Calculated properties

Within HSE06+BSE, TiCl2Br2 (space group P2/c) is found to have a lowest direct exciton binding energy of 1.763 eV and a lowest dipole-allowed exciton energy of 2.434 eV.